Computed values

r2SCAN+rVV10 gives C$_{8}$H$_{8}$O$_{5}$ [P-1] an avg. Bader vol. (C) of 8.4 Å³, an avg. Bader vol. (H) of 5.5 Å³ and an avg. Bader vol. (O) of 16.0 Å³.
r2SCAN+rVV10 gives the 121Sb Mössbauer effect in ZnAlSb$_{2}$ [I-42d] a chemical isomer shift of antimony with respect to InSb of 0.44 mm/s, a Mössbauer quadrupole coupling of antimony of -0.97 mm/s, an electric field gradient V$_{zz}$ at Sb of 2.22 ×10²¹ V/m² and an EFG asymmetry parameter η at the Sb site of 0.56.